Crystal, Symmetry, Theory, Volume per atom [A^3/atom]
SrIr2, Fd-3m, PET-OMat-S (machine-learned potential), 19.4